Compound  System  Method  Remark  Initial-state part of the Cl 2p3/2 shift (relative to Cl bonded to Al in gaseous AlMe2Cl) [eV]
hydroxyl-terminated hexagonal La₂O₃(0001) with a surface OH density of 10.0 nm⁻²  Cl atom (in AlClHO; bonded to Al; accepting an H bond from O) of the adsorbed product of the step O-AlMeCl* + H2O → O-AlCl(OH)* + CH4 (earlier: AlMe2Cl monomer binds at O-H and loses Me as CH4), areal coverage of 0.83 per square nanometer  r2SCAN ΔSCF on r2SCAN+rVV10 geometries  not checked against measurements; one of several forms of this termination; the surface is metastable, as it has a lower form; the product may have lower forms  -1.29